compound	space group	system	functional	result
CoFePd3Ni3	P4mm	-	DFT-r2SCAN	length of lattice vector a 3.734 Å; lattice parameter c 7.211 Å; density 10.08 g cm⁻³; mean NN distance 2.517 Å; average bond length from Co to its 12 closest atoms 2.568 Å
trigonal Ba5Sr2Au2	P-3m1	(11-20) face, 6.7 Å thick	DFT-r2SCAN	mean NN distance 3.678 Å; distance between the top and bottom atomic planes of the slab 4.558 Å; shortest interatomic distance 3.178 Å
orthorhombic Ba4PdZn3	Pmm2	neutral zinc monovacancy (V_{Zn}) (site 1 of 3), supercell of 32 atoms	DFT-r2SCAN	density of electronic states g(E) within roughly 0.4 eV on either side of the Fermi level 0.854 states/eV per atom
SnPtO4	-	germanium-on-tin substitution (Ge_{Sn}) in a sheet, 16.7% Ge doping	HSEsol	theoretical largest spacing between adjacent energy levels near the Fermi level 3.824 eV; theoretical electronic gap between occupied and empty levels 3.824 eV